HSE06 gives Ra2CdH6 (Fm-3m) a theoretical VBM–CBM gap of 2.7 eV.
HSE06 predicts that Cs2ZrF6 (P63mc) has a theoretical VBM–CBM gap of 9.3 eV.